Simulation summary

When the (20-1) surface of B36CSc2Si9 (Cm, no. 8) (terminated by 2 Sc, with Si beneath) is calculated with r²SCAN, the work function is 4.14 eV.
We ran r²SCAN on the (001) surface of TaAs (I41md) (ending in Ta over As) and found that its work function is 4.25 eV.